When rhombohedral Pt3NiO8 (R-3m) is calculated with r2SCAN+rVV10, the lattice constant a is 6.069 Å, the lattice constant c is 12.78 Å, the density is 9.432 g/cm³, the mean distance to the nearest neighbour is 1.949 Å and the mean spacing of the layers is 4.261 Å.
When the (10-10) facet of trigonal Pb5CdS6 (P-3m1) (film thickness 3.6 Å) is calculated with DFT-LDA, the electron affinity is 3.94 eV.
We ran DFT-LDA on Sn substituting for Ga (12-fold site) in AgGa6 (P4/mmm) (1 in 24) and found that its density of states within about 0.4 eV of the Fermi level is 0.361 states/eV per atom.
We ran DFT (r2SCAN) on a neutral Cu-on-Pt antisite (next to 4 Cu and 8 Pt) in Pt3Cu2 (P4/m) (30-atom cell, Pt-rich) and found that its formation energy is 0.05 eV.
We ran hybrid DFT (HSE06) on the (010) facet of monoclinic yttrium disulfide (C2/m) (film thickness 4.3 Å) and found that its calculated smallest direct gap is 3.144 eV.
We ran DFT (r2SCAN) on I substituting for Te (site 1 of 2) in Y6ZnTe3S2 (C2/m) (1 in 9) and found that its substitution energy is 1.02 eV.
When rhombohedral Ga3Al4P7 (R3) is calculated with DFT (r2SCAN), the calculated widest gap near the Fermi level is 1.921 eV and the calculated gap between filled and empty levels is 1.921 eV.
We ran DFT (r2SCAN) on the (100) surface of In5PAs2Sb2 (I-4m2) (4.4 Å film) and found that its mean distance to the nearest neighbour is 2.632 Å, its distance between the film's outermost nuclei is 3.558 Å and its shortest distance between two atoms is 2.483 Å.
We ran DFT (PBEsol) on a neutral N vacancy (site 2 of 3) in Ga2Al4N3P3 (Cm) (24-atom cell) and found that its calculated gap between filled and empty levels is 0.000 eV.
When the (10-10) facet of rhombohedral GaBiTe2 (R-3m) (film thickness 3.8 Å) is calculated with DFT (PBEsol), the surface energy is 0.44 J/m².
We ran DFT (PBEsol) on a film, in (110) orientation, of ScZr4N5 (t_film ≈ 10 Å, surface ∥ parent {210}_cubic, outermost N → P) and found that its calculated band gap is 0.00 eV.
When Na substituting for Ba (site 3 of 3) in Ba5Nb4O15 (P-3m1) (1 in 5) is calculated with DFT (PBEsol), the net spin moment of the cell is 0.949 μB and the largest spin moment on one atom is 0.133 μB.